Computed values

| crystal | symmetry | system | method | result |
|---|---|---|---|---|
| Ba2ZrTiO6 | Fm-3m | O 1s core level, reference: IrO2, in space group 136 | r2SCAN | binding energy below the valence band edge 527.53 eV; BE shift -2.47 eV; initial-state core-level shift -3.67 eV; screening contribution to ΔE$_{B}$ 1.20 eV |
| FePO4 | Cmcm | O 1s core level | HSE06 | binding energy below the valence band edge 527.59 eV |
| orthorhombic lanthanum gallium oxide La$_{4}$Ga$_{6}$O$_{15}$ | Ima2, #46 | O 1s core-level photoemission | HSE06 | binding energy below the valence band edge 526.97 eV |
| tetragonal lead zirconium titanium oxide Pb$_{2}$ZrTiO$_{6}$ | I4mm, #107 | Zr 3d core-level photoemission, reference: zirconium, in space group 194 | r2SCAN | binding energy below the valence band edge 179.52 eV; BE shift 0.72 eV; initial-state core-level shift -1.24 eV; screening contribution to ΔE$_{B}$ 1.96 eV |
| FeSi-type RuSi | - | Si 2p3/2 core-level photoemission | HSE06 | binding energy below the valence band edge 99.61 eV |
| tetragonal zinc tin oxide Zn$_{2}$SnO$_{4}$ | P4$_{1}$22, #91 | Zn 2p3/2 core-level photoemission | HSE06 | binding energy below the valence band edge 1016.15 eV |
| hexagonal Ge$_{3}$Sb$_{2}$O$_{9}$ | P6$_{3}$/m, #176 | O 1s core-level photoemission, reference: IrO2, in space group 136 | r2SCAN | binding energy below the valence band edge 529.60 eV; BE shift -0.40 eV; initial-state core-level shift -2.35 eV; screening contribution to ΔE$_{B}$ 1.95 eV |
| SrCu3Sn4O12 | Im-3 | Sn 3d core level, reference: white tin, in space group 141 | r2SCAN | binding energy below the valence band edge 485.04 eV; BE shift 0.14 eV; initial-state core-level shift -1.45 eV; screening contribution to ΔE$_{B}$ 1.59 eV |